When InPt12Hf3 in P4/mmm is calculated with r2SCAN meta-GGA, the volume is 16.1 Å³/atom.

When Ba25Ra7O32 in P-6m2 is calculated with r2SCAN meta-GGA, the energy of formation is -2.69 eV/atom.

When the (001) TiCd4O2F8 surface in P4/nmm is calculated with HSE06, as a correction to r²SCAN+rVV10, the ionisation energy by HSE06 is 8.78 eV and the electron affinity by HSE06 at the most stable face is 5.85 eV.

When Pt10K3Si5 in R32 is calculated with r2SCAN meta-GGA, the energy of formation is -0.69 eV/atom.

When the (-112) surface of BiIn2O3F3 in P-1 is calculated with r2SCAN meta-GGA, the surface energy is 0.61 J/m2.

When ScFe15CaGe7O32 in P1 is calculated with r²SCAN+U, the calculated band gap is 0.50 eV.

When Ta35WN18 in Cm is calculated with DFT (PBEsol), the net moment is 0.00 μB/atom.

When K2B5C4N3 in Amm2 is calculated with r²SCAN+rVV10, the density is 1.74 g/cm³, the cohesive energy is 6.17 eV/atom and the states at Fermi level is 0.183 per eV per atom.